Computed values

Q: What does PET-OMAD-S (machine-learned potential) give for ordered Sn2ZnS1.5Se1.5 in P3m1?
A: The volume per atom is 28.8 Å3/atom.

Q: What does hybrid DFT (HSE06) give for Y4O in Pm-3m?
A: The volume per atom is 24.5 Å3/atom.

Q: What does DFT (r2SCAN) give for Y2H2O2SeS in Pm?
A: The volume per atom is 18.1 Å3/atom.

Q: What does N12 give for SrTaO3 in P4/mbm?
A: The volume per atom is 12.8 Å3/atom.